Formula, Functional, Remark, Result
film of trigonal lanthanum oxide (0001) on orthorhombic Cu₂MgSiSe₄(010), r²SCAN+rVV10, -, work of separation 0.79 J/m²; shortest distance across 2.00 Å; interface dipole -1.12 eV
film of tetragonal Zr₃Si(110) on orthorhombic nickel diantimonide (010), r²SCAN+rVV10, -, work of separation 2.86 J/m²; shortest distance across 2.74 Å; contact potential -0.96 eV
film of monoclinic Cu₆Sn₅(110) on orthorhombic LaAsTe(100), r²SCAN+rVV10, this method failed a lab check: work of separation, work of separation 1.09 J/m²
film of orthorhombic strontium carbonate (001) on cubic beryllium telluride (110), r²SCAN+rVV10, -, work of separation 0.69 J/m²; shortest distance across 1.57 Å; interface dipole -2.26 eV